Within RPBE on rescaled r2SCAN geometries, He trapped at a vacancy of N in Ti2N (P42/mnm) (He next to 4 Ti) (remark: not checked against measurements) is found to have a binding energy of interstitial He to the vacancy (positive if they attract, without zero-point energy) of 0.35 eV and a binding energy of interstitial He to the vacancy (positive if they attract, with zero-point energy from r2SCAN) of 0.33 eV.

Within r2SCAN+rVV10 on rescaled r2SCAN geometries, He trapped at a vacancy of Co in CoSi (P2_13) (He coordinated by 7 Si and 6 Co) (remark: not checked against measurements) is found to have a binding energy of interstitial He to the vacancy (positive if they attract, without zero-point energy) of 3.87 eV and a binding energy of interstitial He to the vacancy (positive if they attract, with zero-point energy from r2SCAN) of 3.85 eV.

He trapped at a vacancy of Ti in Ti5Si3 (P6_3/mcm) (most stable of the nonequivalent Ti vacancy sites, He with 8 Ti and 6 Si neighbors) was studied in PBEsol on rescaled r2SCAN geometries (remark: not checked against measurements), where its binding energy of interstitial He to the vacancy (positive if they attract, without zero-point energy) equals 0.78 eV and its binding energy of interstitial He to the vacancy (positive if they attract, with zero-point energy from r2SCAN) equals 0.77 eV.

He trapped at a vacancy of Al in NiAl (Pm-3m) (He coordinated by 7 Al and 7 Ni, one Ni displaced from its lattice site onto the Al sublattice) was studied in PBEsol on rescaled r2SCAN geometries (remark: not checked against measurements; the lone vacancy reconstructs, with one Ni atom moved from its own site to a site of Al), where its binding energy of interstitial He to the vacancy (positive if they attract, without zero-point energy) equals 2.90 eV and its binding energy of interstitial He to the vacancy (positive if they attract, with zero-point energy from r2SCAN) equals 2.89 eV.

He trapped at a vacancy of Ti in TiAl (P4/mmm) (He next to 4 Ti and 8 Al) was studied in PBEsol on rescaled r2SCAN geometries (remark: not checked against measurements; run without spin, though r2SCAN would give the crystal moments), where its binding energy of interstitial He to the vacancy (positive if they attract, without zero-point energy) equals 2.26 eV and its binding energy of interstitial He to the vacancy (positive if they attract, with zero-point energy from r2SCAN) equals 2.30 eV.